DFT results

| crystal | case | theory | remark | initial-state O 1s core-level binding energy shift relative to the O average in the defect-free film [eV] | O 1s binding energy shift in the initial-state approximation, relative to the same atom without the defect [eV] |
|---|---|---|---|---|---|
| amorphous InGaZnO$_{4}$ generated with a cooling rate of 3 K/ps | O atom (bonded to 1 In, 1 Ga and 1 Zn; 3.63 Å from the defect) at an O vacancy holding one H (charge +1; as H on metal; the missing O was bonded to 1 In, 1 Ga and 1 Zn; nearest metals In at 1.7 Å, Ga at 2.1 Å, Zn at 2.2 Å, Zn at 2.8 Å and Ga at 3.0 Å) | r2SCAN | not checked against measurements; a learned potential made the glass; without the cell's charged background, about 0.2 eV higher per unit of positive charge; with the core hole its sign may differ | 0.09 | -0.18 |
| amorphous In-Zn oxide (In:Zn = 1:1) | O atom (bonded to 3 In and 1 Zn; 3.37 Å from the defect) at an O vacancy (charge 0; the missing O was bonded to 4 In; nearest metals In at 1.9 Å, In at 2.1 Å, In at 2.2 Å, In at 2.4 Å and Zn at 3.5 Å) | r2SCAN | not checked against measurements; a learned potential made the glass; it may ionize in a larger cell; with the core hole its sign may differ | -0.36 | -0.15 |
| a-Ga$_{2}$O$_{3}$ | O atom (bonded to 3 Ga; 2.73 Å from the defect) at interstitial H (charge -1; as H on metal; nearest metals Ga at 1.6 Å, Ga at 2.2 Å, Ga at 2.5 Å, Ga at 2.6 Å and Ga at 3.2 Å) | r2SCAN | not checked against measurements; a learned potential made the glass; usually not the lowest form at this charge; includes a lasting rearrangement of the glass; without the cell's charged background, about 0.2 eV higher per unit of positive charge; with the core hole its sign may differ | -0.15 | -0.06 |
| amorphous In-Ga-Zn oxide (In:Ga:Zn = 1:1:2) | O atom (bonded to 1 Ga and 2 Zn; 2.77 Å from the defect) at an O vacancy (charge 0; the missing O was bonded to 1 In, 1 Ga and 2 Zn; nearest metals Ga at 1.7 Å, Zn at 1.7 Å, In at 1.8 Å, Zn at 2.3 Å and In at 3.4 Å) | r2SCAN | not checked against measurements; a learned potential made the glass; with the core hole its sign may differ | -0.23 | 0.00 |
| amorphous mixed oxide of indium, gallium and zinc in the atomic proportions 1:2:1 | O atom (bonded to 2 Ga and 1 Zn; 2.83 Å from the defect) at an O vacancy (charge +2; the missing O was bonded to 3 Ga; nearest metals Ga at 2.0 Å, Ga at 2.1 Å, Ga at 2.2 Å, Zn at 2.7 Å and Zn at 3.1 Å) | r2SCAN | not checked against measurements; a learned potential made the glass; without the cell's charged background, about 0.2 eV higher per unit of positive charge; with the core hole its sign may differ | -0.03 | -0.25 |